Within r2SCAN, rhombohedral LiGdS2 (space group R-3m) is found to have a computed Eg of 2.34 eV.

rhombohedral KSmS2 (space group R-3m) was studied in DD-r2SCANH (remark: 4f levels left out), where its computed Eg equals 3.93 eV.